DFT results

r2SCAN+rVV10//rev-vdW-DF2 gives I atom transfer from adsorbed SiF3I to the Si-terminated CoSi2(111) surface, leaving SiF3* (remark: the same calculation in rev-vdW-DF2 missed its lab check) a barrier height from the adsorbed reactant to the transition state of 0.35 eV and an energy of the activated complex relative to the reactant in the gas phase of -0.01 eV.